first intermediate in the aqueous cleavage of the Si-Ge bond of Si(OH)2-Ge on an edge of a ten-atom cage cut from silicon and capped with H, as on a (100) face, with Si elsewhere (a cluster model of SiGe) by HF, 3 further explicit waters, etchant at 1 mol/L, associative path; at this point: adduct
functional: ωB97M-V/SMD//B3LYP-D4
Wiberg bond index (WBI) for the Si-Ge bond to the departing group: 0.63
IAO charge on the central Si atom: 1.34 e
leaving-germanium IAO charge: -0.34 e
bond order (Wiberg) of the new Si–F linkage: 0.44